Simulation summary

Ge(100)-(2×1):H with one H per dimer atom, etch step (*Ge)GeF3 + HF(g) + HF(g) → *GeH + GeF4(g) + HF(g) (HF breaking the last Ge-Ge back bond, with a second HF as the proton's relay; once the site has reacted with 2 HF), simulation cell of 1.28 nm² by r2SCAN+rVV10 (remark: may include the relief of strain in an etched pit; other bonds change too) -> equilibrium length of the product's new Ge-H bond 1.79 Å